Simulation summary

According to PET-MAD-S 1.6 (machine-learned potential), Ta5Ag3 (space group Cmm2) has a lowest optical phonon at the zone centre (negative if imaginary) of 15.55 cm⁻¹. According to r²SCAN0, Cu2InBSe4 (space group Fmm2) has a theoretical band gap of 1.70 eV. According to r²SCAN+D3(BJ), C6H12N2PdS4 (space group P-1) ((100) biaxial strain, ε_∥ = -3%, ε_⊥ = 0) (remark: doubtful) has an electron effective mass of 5.74 electron masses. At the PBEsol level, MnCo2Al (space group Fm-3m) shows a theoretical band gap of 0.00 eV. According to TASK, wurtzstannite copper zinc germanium sulfide has an electron effective mass of 0.29 electron masses. According to PET-OMAD-S (machine-learned potential), ordered Rb1.5K0.5CuSb (space group Pm) (-2.4% [100] uniaxial strain) has an energy relative to the unstrained cell of 0.700 meV/atom and a uniaxial stress, positive in tension of -0.237 GPa. At the PBEsol level, Mg2CdSnSe4 (space group Pmm2) shows a formation energy of -0.82 eV per atom. At the HSE06 level, Co2Pt (space group Cmcm) (↑↑↓↓ spin order) shows a magnetic moment of 0.00 μB per atom.